Calculated properties

[B2GP-PLYP-D3(BJ)//ωB97X-D3(BJ)] the gas-phase ion-pair formation e⁻ + WI6 → WI5⁺ + I⁻ + e⁻ (remark: not checked against measurements; a ground state's spin is unsure; the neutral has a lower form): thermochemical threshold energy at 0 K = 5.68 eV
[r2SCAN-D4//ωB97X-D3(BJ)] the gas-phase dissociative electron attachment e⁻ + HfH(NMe2)2 → Hf(NMe2)2⁻ + H (remark: not checked against measurements): thermochemical threshold energy at 0 K = 3.08 eV